Simulation summary

* InAg₆Ba₂ [P-3m1, trigonal]: HSE06 E_f -0.20 eV/atom
* KZn2BO3Br2 [R32], Sb substituting for Zn, 1 in 14: r2SCAN substitution energy E_sub 3.87 eV
* Ga₄Co₂RuY [R-3m, rhombohedral]: PBEsol DOS within ~0.4 eV of EF 0.606 states/eV per atom
* (010)-oriented Sc₇Y₃ surface [C2/m, monoclinic], 4.7 Å slab: HISS calculated band gap 0.00 eV